First-principles data

Crystal  Symmetry  Case  Theory  Lowest optical phonon frequency at Γ (imaginary shown as negative) [cm⁻¹]
Al$_{3}$PAs$_{2}$  I-4m2  -  PET-OMat-S (machine-learned potential)  90.56
CSi$_{5}$  P31m  -  GFN1-xTB (tight binding)  118.9
Ruddlesden-Popper SnSr$_{2}$O$_{4}$  I4/mmm  -  CHGNet 0.3.0 (machine-learned potential)  48.42
SMoO$_{6}$  P4/mmm  -  MACE-MPA-0 (machine-learned potential)  -565.5
cubic spinel In$_{2}$CdO$_{4}$  -  -  PET-OMat-S (machine-learned potential)  81.73
TaHfN$_{2}$  P-6m2  at the lattice parameters of HfWN$_{2}$  PBEsol  129.5
NiIr$_{5}$  P-6m2  -  PET-OMat-S (machine-learned potential)  49.60
orthorhombic ZnSb  Pbca  -2% uniaxial strain along [100]  MACE-MPA-0+D3(BJ) (machine-learned potential)  33.87